Simulation summary

Formula  Case  Functional  Result
surface reaction AlH(CH3)2(ads) → Al(CH3)2(ads) + H(ads) on Al/Ir-terminated IrAl(110) with 15.6 Ir adatoms per nm²  simulation cell of 1.02 nm² in the surface plane  rev-vdW-DF2  breaking Al-H bond distance at the TS 2.85 Å; absolute value of the transition-state imaginary frequency, frozen slab 450 cm⁻¹; q_ads(TS), net Bader charge 1.09 e; ZPE correction to Ea,fwd -0.06 eV
reaction AlH(iPr-amd)* → Al(iPr-amd)* + H* on Al-terminated NiAl(100)  iPr-amd: N,N'-diisopropylacetamidinate  rev-vdW-DF2  breaking Al-H bond distance at the TS 3.06 Å; absolute value of the transition-state imaginary frequency, frozen slab 422 cm⁻¹; ZPE correction to Ea,fwd -0.03 eV